With r²SCAN ΔSCF on r²SCAN+rVV10 geometries, we obtain for a surface Ru atom (bonded to 6 Al and 4 Ru, and to C and S of the adsorbate; level with the adsorbate-free surface's top heavy atom) beside intact adsorbed COS on bare RuAl(110) (coverage 1.00 per nm²) (remark: its lab check passed, but had no case like this; at best metastable, as a reacted form is lower) a Ru 3d5/2 relative binding energy (substrate line set to zero) of 0.27 eV, an initial-state contribution to the Ru 3d5/2 core-level shift relative to the substrate peak of 0.30 eV and a Ru 3d5/2 final-state shift vs. the substrate line of -0.03 eV.